Simulation summary

Formula, System, Theory, Remark, Result
Zn/Ti co-substituted wurtzite AlN with cation-site fractions of 16.7% Zn and 16.7% Ti, "(0001) film at +3% biaxial strain, one quasi-random Al32Zn8Ti8N48 cell, uniform polarization reversal through the layered hexagonal structure", HSE06 on r2SCAN+rVV10 geometries, not checked against measurements, activation barrier for ferroelectric switching 148.5 meV per formula unit
"HfO2 (polar orthorhombic, No. 29) doped with La and V on 3.12% and 3.12% of the cation sites respectively", "stress-free, one quasi-random Hf30LaVO64 cell, uniform polarization reversal through the tetragonal structure", r2SCAN, not checked against measurements; the tetragonal structure is distorted, "activation barrier for ferroelectric switching 47.7 meV per formula unit; total energy change on polarization reversal with the dopant configuration frozen -9.7 meV per formula unit; ½ΔP on switching, c-axis component 45.9 μC/cm2"
wurtzite ZnO with Li on 8.33% of the cation sites and compensating vacancies on 4.17% of the O sites, "stress-free, one quasi-random Zn44Li4O46 cell, lowest unconstrained path found for polarization reversal in 48 formula units", PBEsol, not checked against measurements, activation barrier for ferroelectric switching 45.0 meV per formula unit
wurtzite Zn0.67Mg0.33O:Hf with 4.17% cation-site substitution and 4.17% of cation sites vacant for charge compensation, "stress-free, one quasi-random Zn28Mg16Hf2O48 cell, lowest unconstrained path found for polarization reversal in 48 formula units", LDA, not checked against measurements, activation barrier for ferroelectric switching 16.7 meV per formula unit
orthorhombic Pca2₁ Hf0.5Zr0.5O2, "(011) film at -1% biaxial strain, one quasi-random Hf16Zr16O64 cell, uniform polarization reversal with the polar and spacer layers swapping roles", r2SCAN+rVV10, not checked against measurements, "activation barrier for ferroelectric switching 59.4 meV per formula unit; ½ΔP on switching, c-axis component 55.7 μC/cm2; spontaneous polarisation normal to the film surface, P_s,⊥ 39.7 μC/cm2"
N-doped Pca2₁ ZrO2 with N substituting on 3.12% of the anion sublattice and compensating O vacancies on 1.56% of O sites, "(111) film at +2% biaxial strain, Zr32O61N2 cell, lowest unconstrained path found for polarization reversal in 32 formula units", HSE06 on r2SCAN+rVV10 geometries, not checked against measurements; its saddle is one of uniform reversal, activation barrier for ferroelectric switching 17.8 meV per formula unit
wurtzite Zn0.67Mg0.33O:Sn with 4.17% cation-site substitution and 4.17% of cation sites vacant for charge compensation, "stress-free, one quasi-random Zn28Mg16Sn2O48 cell, lowest unconstrained path found for polarization reversal in 48 formula units", HSE06 on r2SCAN+rVV10 geometries, not checked against measurements, activation barrier for ferroelectric switching 22.5 meV per formula unit
Ca/Sn co-substituted wurtzite AlN with cation-site fractions of 25% Ca and 25% Sn, "stress-free, one quasi-random Al24Ca12Sn12N48 cell, lowest unconstrained path found for polarization reversal in 48 formula units", LDA, not checked against measurements, activation barrier for ferroelectric switching 61.6 meV per formula unit
polar o-HfO2 with 12.5% of the cations replaced by Y and 3.12% of the O sites left vacant as compensation, "(001) film at 0% biaxial strain, one quasi-random Hf28Y4O62 cell, uniform polarization reversal with the polar and spacer layers swapping roles", r2SCAN, not checked against measurements, "activation barrier for ferroelectric switching 49.9 meV per formula unit; total energy change on polarization reversal with the dopant configuration frozen 41.0 meV per formula unit; ½ΔP on switching, c-axis component 41.4 μC/cm2"
polar orthorhombic (Pca21) HfO2 with N on 3.12% of the anion sites and compensating vacancies on 1.56% of the O sites, "(111) film at 0% biaxial strain, Hf32O61N2 cell, uniform polarization reversal with oxygen crossing the cation planes, through Pbcm", r2SCAN+rVV10, not checked against measurements, "activation barrier for ferroelectric switching 184.7 meV per formula unit; total energy change on polarization reversal with the dopant configuration frozen 22.0 meV per formula unit; ½ΔP on switching, c-axis component 67.5 μC/cm2; spontaneous polarisation normal to the film surface, P_s,⊥ 39.4 μC/cm2"
polar o-Hf0.5Zr0.5O2 with 6.25% of the cations replaced by Li and 4.69% of the O sites left vacant as compensation, "stress-free, one quasi-random Hf15Zr15Li2O61 cell, lowest unconstrained path found for polarization reversal in 32 formula units", HSE06 on r2SCAN+rVV10 geometries, not checked against measurements; the polar phase is strongly distorted, activation barrier for ferroelectric switching 10.2 meV per formula unit
Ca/Zr co-substituted wurtzite AlN with cation-site fractions of 8.33% Ca and 8.33% Zr, "(0001) film at -3% biaxial strain, one quasi-random Al40Ca4Zr4N48 cell, lowest unconstrained path found for polarization reversal in 48 formula units", HSE06 on r2SCAN+rVV10 geometries, not checked against measurements, activation barrier for ferroelectric switching 76.3 meV per formula unit